Calculated properties

compound  space group  system  method  remark  Q at fixed vacancy concentration [eV]
AlOs  Pm-3m, cubic  vacancy-assisted W migration, begun from W on an Os site and an Os vacancy, lowest pair configuration with W relocated to an Al site  PBEsol on r2SCAN geometries  the same calculation in r2SCAN missed its lab check; may not be converged with the cell's size; an upper bound  2.70